DD-PBE0 on HSE06 geometries run on cubic diamond (C), pair made of a substitutional Be impurity and a substitutional Be impurity, charge +1, spin 1/2, about Cs symmetry, nucleus: C with 3 C at 1.50 to 1.57 Å and 1 Be at 1.60 Å, 4.06 Å from the atom with the most spin finished: isotropic ¹³C hyperfine coupling constant = 23.7 MHz, anisotropic ¹³C HFC A_aniso (A∥ = A_iso + 2A_aniso) = 10.1 MHz, N↑ − N↓ in the atom's Voronoi cell = 0.073 electrons
r2SCAN meta-GGA run on Al vacancy in the near-interface region of Si3N4 on polar-face Al0.25Ga0.75N, 5.8 Å into the Al0.25Ga0.75N from interface 1, the metal face, (0001), of Al0.25Ga0.75N against Si3N4, site bonded to 4 N (remark: one site in one model; the same calculation in HSE06 missed its lab check) finished: spacing of the (q/q−1) and (q+1/q) charge transition levels, U_eff = ε(q/q−1) − ε(q+1/q), at q = -1 = -0.02 eV
HSE06 hybrid DFT run on rhombohedral LaAlO3, Pd incorporated on the Al sublattice (remark: less sure for a partly filled d or f shell; r2SCAN misplaces the host's 4f levels; the host's gap may be too narrow) finished: charge-state transition level (0/+) referenced to the VBM = 2.63 eV, donor ionization energy (0/+) = 2.85 eV, acceptor ionization energy (-/0) = 2.96 eV, charge-state transition level (-/0) under the CBM = 2.52 eV, charge-state transition level (3-/-) referenced to the VBM = 4.24 eV, charge-state transition level (3-/-) under the CBM = 1.24 eV
LC-ωPBE-D3(BJ)/SMD//B3LYP-D4 run on water attack on cluster-modeled SiO2 (Si(OH)2F-OSi(OH)3) with Si-O bond rupture in aqueous solution, microsolvated by 4 additional waters, in pure water, associative channel (remark: this method missed its lab check) finished: relative Gibbs energy of the pre-reactive complex (25 °C, separated reactants as zero) = 7.4 kJ mol⁻¹, free energy of the Si–O bond-forming transition state TS1 relative to the isolated reactants at 25 °C = 41.3 kJ mol⁻¹, free energy of intermediate 1 (adduct) at 25 °C with respect to the separated reactants = 34.2 kJ mol⁻¹, Gibbs energy ΔG of transition state 2 (transfer of hydrogen) relative to the infinitely separated reactants at 25 °C = 42.9 kJ mol⁻¹, G_rel of intermediate 2 (adduct, 25 °C, reference: reactants at infinite separation) = 43.0 kJ mol⁻¹, ΔG‡ for H transfer via TS3 measured from the separated reactants at 25 °C = 49.5 kJ mol⁻¹
harmonic transition-state theory on r²SCAN+rVV10//rev-vdW-DF2 run on the reaction Ir(acac)3* → Ir(CH3C(O)CC(CH3)O)(acac)2* + H* on Ir(111) precovered with 3.1 C2H5 per nm², 1.61 nm² cell, acac: acetylacetonate (remark: the same calculation in rev-vdW-DF2 missed its lab check on clean surfaces' barriers; the barrier may be too high, as the path starts above the reactants' lowest state; may be too fast, as any rise to the separated fragments isn't counted) finished: lg(k_fwd/s⁻¹) at 200 °C = 7.2, lg(k_fwd/s⁻¹) at 300 °C = 8.1, lg(k_fwd/s⁻¹) at 400 °C = 8.8
LDA on r²SCAN+rVV10 geometries run on freestanding (001)-oriented antipolar Pbca ZrO2 thin film with a thickness of 6 cation layers, 10.1 × 5.3 × 5.1 Å indexing cell, bare, 1 Zr replaced by Al and 1 H in interstitial sites per 53 Å² cell, dopants in the second cation layer (remark: not checked against measurements; includes a lasting rearrangement of the host) finished: Al solution energy with α-Al2O3 and H2O as reactants and monoclinic ZrO2 as product = -0.112 eV per Al, ΔE_vac(doped) − ΔE_vac(undoped) with ΔE_vac taken as dopant-side face minus far face = 1.12 eV
r²SCAN on HSE06 geometries run on tetragonal GeO2, pair made of N incorporated on the O sublattice and F incorporated on the O sublattice, charge +1, spin 1/2, about C2v symmetry, nucleus: O with 3 Ge at 1.88 to 1.91 Å, 3.18 Å from the atom with the most spin, mean of 2 alike finished: ¹⁷O CQ = 7.75 MHz, N↑ − N↓ in the atom's Voronoi cell = 0.003 electrons
DD-PBE0 on HSE06 geometries run on monoclinic Ga2O3, pair made of a vacant O site and Ca incorporated on the Ga sublattice, charge +2, spin 1/2, on the Ga site with 4 O at a mean 1.84 Å and the O site with 3 Ga at a mean 1.91 Å, about C1 symmetry, nucleus: Ga with 6 O at 1.92 to 2.08 Å, 2.06 Å from the atom with the most spin finished: N↑ − N↓ in the atom's Voronoi cell = -0.006 electrons